First-principles data

crystal  system  functional  remark  result
HCOOH(ads) → HCOO(ads) + H(ads) on Mo(321) at a PhEt precoverage of 1.2 nm⁻²  1.67 nm² cell, PhEt: ethylbenzene  harmonic transition-state theory on RPBE//rev-vdW-DF2  -  log₁₀ of the forward rate constant kf (s⁻¹) at 200 °C 8.0; log₁₀ of the forward rate constant kf (s⁻¹) at 300 °C 8.8; log₁₀ of the forward rate constant kf (s⁻¹) at 400 °C 9.4; common logarithm of the rate constant of the back reaction in s⁻¹ per site, at 300 °C and unit coverages -5.7
amorphous In-Zn oxide (In:Zn = 1:2)  In atom (neighbours O at 2.05, 2.11, 2.13, 2.22 and 2.24 Å; nearest metal Zn at 3.06 Å; 4.64 Å from the defect) at an O vacancy with one H 2.7 Å away (charge 0; as H on metal; the missing O was bonded to 1 In and 3 Zn; the metals nearest to the vacant site are Zn at 1.8 Å, Zn at 1.9 Å, Zn at 1.9 Å, In at 2.6 Å and In at 2.9 Å)  HSE06 on r2SCAN geometries  not checked against measurements; a learned potential made the glass; it may ionize in a larger cell; this method's Ga and In couplings were 30 to 70% too small in two measured radicals; the isotropic part lacks core polarization; this form is never the stable one in HSE06  A_iso(¹¹⁵In) 104 MHz; smallest-magnitude eigenvalue of the In-115 hyperfine matrix 103 MHz; principal hyperfine parameter Aii of ¹¹⁵In (second largest in magnitude) 104 MHz; largest-magnitude eigenvalue of the In-115 hyperfine matrix 106 MHz
substrate-free Hf0.5Zr0.5O2 film 5 cation layers thick, cut parallel to the (101) plane of the tetragonal P42/nmc crystal  3 H2O adsorbed on each side of the slab per 45 Å² cell, Hf and Zr on alternating planes, indexed to a 3.6 × 3.6 × 5.2 Å bulk cell  r2SCAN+rVV10  this method missed its lab check; it may have no barrier to the lower form; only metastable  surface energy γ (mean of both faces, relative to the crystal and free H2O at 0 K) 0.04 J m-2
gas-phase dissociation Ge(OH)(OtBu) → Ge(OH) + OtBu  -  CCSD(T)//ωB97X-D3(BJ)  not checked against measurements  bond strength (BDE, 0 K) 4.15 eV
solid Mg(C6H8B)2 (C6H8B has SMILES CB1C=C[CH-]C=C1)  crystalline molecular solid, P21/c symmetry, primitive-cell Z = 2  PBE0-D4//rev-vdW-DF2  the same calculation in rev-vdW-DF2 missed its lab check on differences between like compounds  sublimation energy at 0 K without ZPE 83.9 kJ mol⁻¹; heat of sublimation at 298 K 78.1 kJ mol⁻¹; ΔE_disp (D4 part of the static sublimation energy) 85.7 kJ mol⁻¹
amorphous InGaZnO4 slab bearing 6.9 OH per square nanometer of surface  band of the Si-O stretch of O bonded to Ga and Si (one mode per cell) at the reacting site after the step O-H* + Si(OEt)4 → O-Si(OEt)3* + EtOH, 1.2 nm² surface cell  rev-vdW-DF2  such values missed their lab check in r2SCAN+rVV10; one small patch, and a learned potential made the glass; the product may have lower forms  wave number (harmonic) 996 cm-1
C54-TiSi2(111) surface step SiHCl3(a) → SiCl3(a) + H(a) (Si-terminated, 1.7 C6H6/nm² preadsorbed)  supercell area of 1.82 nm²  optB88-vdW//rev-vdW-DF2  the same calculation in rev-vdW-DF2 missed its lab check on clean surfaces' barriers; an adsorbed state may be short-lived; no saddle, as the path falls straight to the products  activation energy along the proposed path, from the adsorbed reactant 0.04 eV
wurtzite-type Al0.67Sc0.33N(0001) capacitor with Ti-terminated TiN(111) electrodes at zero bias  8 cation planes thick, ordered alloy with zigzag chains of the rarer cation, rock-salt TiN strained to fit the film, single domain, with Y in place of all the outermost cations at its top interface, polarized away from the top interface, at the interface that the polarization points away from  r2SCAN+rVV10  not checked against measurements; the electrode is strained by up to 5.6%; the film reconstructed here  vertical distance between the outermost film cations and the electrode's surface plane 2.86 Å; buckling of the interfacial electrode plane 0.04 Å; σ_Bader (electrode half next to the interface) 8.94 e/nm²; average Bader charge per N atom in the film's outermost N layer -1.86 e; greatest out-of-plane protrusion of the film's N atoms past its interfacial cation layer 1.49 Å
PtSSe/SnS2 heterobilayer (PtSSe on top, Se-Pt-S from the bottom) with the top layer slid 5/6 of the long cell diagonal from AbC CbA stacking  bottom-up stacking notation with anions in capitals, lattice-matched by strain, the AbC AcB registry lies at 1/3  r2SCAN+rVV10  not checked against measurements  relative stacking energy (AbC AcB set to zero) 51.28 meV per unit cell; vertical separation between the closest atomic planes of neighboring layers 3.528 Å; change in electrostatic potential from the bottom vacuum to the top vacuum -788.4 mV
gallium nitride (GaN)  substitutional Mn impurity at the Ga site neighboring a substitutional Sc impurity at the Ga site, charge -1, spin 5/2, about Cs symmetry, nucleus: Ga with 4 N at 1.91 to 1.96 Å, 3.21 Å from the atom with the most spin, mean of 4 alike  r2SCAN on HSE06 geometries  the isotropic part lacks core polarization; in a test radical the isotropic part was over 25% off the all-electron value  ⁶⁹Ga isotropic hyperfine coupling 11.9 MHz; axial hyperfine coupling constant b of ⁶⁹Ga (with A∥ = a + 2b) 0.59 MHz
aluminum nitride (AlN)  substitutional Zr impurity at the Al site neighboring a N vacancy defect, charge +1, spin 1/2, about Cs symmetry, nucleus: Al with 3 N at 1.86 to 1.90 Å, 3.04 Å from the atom with the most spin, mean of 2 alike  r2SCAN on HSE06 geometries  the isotropic part lacks core polarization  ²⁷Al isotropic hyperfine coupling constant 6.72 MHz; b(²⁷Al) = (A∥ − A_iso)/2 3.90 MHz
H2 adsorbed on Ru(10-15) precovered with 3.0 tmm per nm²  1.35 nm² cell, tmm: trimethylenemethane  optB88-vdW//rev-vdW-DF2  the same calculation in rev-vdW-DF2 missed its lab check on clean surfaces; it may split as it lands; the search may have missed a lower arrangement of the layer  coverage-induced change in adsorption energy from the clean surface (positive if weaker) 0.27 eV
the reaction Ni(CH2CHCH2)(Cp)* → Ni(cyclo[CCHCHCHCH])(CH2CHCH2)* + H* on Ni-terminated δ-Ni2Si(100) (axes b < a < c) precovered with 5.7 CH3 per nm²  1.05 nm² cell  RPBE//rev-vdW-DF2  the layer rearranges into a higher form than its reference, and a lower one may exist; the barrier may be too low, as DFT didn't follow the whole path; any barrier to entering the layer is left out  apparent activation energy relative to the gas-phase reactant 1.51 eV
zinc selenide (ZnSe)  Zn vacancy defect neighboring a Zn vacancy defect, charge -2, atom: Zn with 3 Se at 2.37 to 2.40 Å, 4.3 Å from the defect  PBEsol ΔSCF on r2SCAN geometries  such values missed their lab check, which had only other elements  Zn 2p core-level shift (CLS) referenced to the ideal bulk crystal 0.12 eV
unmodified tantalum (110)  ordered monolayer of the alkyne C12H5F17 (R-C≡CH → RCC* + ½ H2, R = 1H,1H,2H,2H-perfluorodecyl), 2-molecule cell, 3.72 molecules/nm²  rev-vdW-DF2  this kind of calculation missed its lab check; such tilts were far too large  average chain tilt angle with respect to the surface normal 16 °
a shorted capacitor of wurtzite Al0.67Sc0.33N (0001) between Mo(110) electrodes  8 cation planes thick, ordered alloy with zigzag chains of the rarer cation, bcc Mo strained to fit the film, abrupt single-domain model, with Sc in place of all the outermost cations at its top interface  RPBE on r2SCAN+rVV10 geometries  not checked against measurements; carriers spilled into the film in r2SCAN+rVV10, so barriers and fields reflect a pinned band edge, not the interface  interface-averaged electron Schottky barrier in the up-polarized state minus that in the down-polarized state 0.94 eV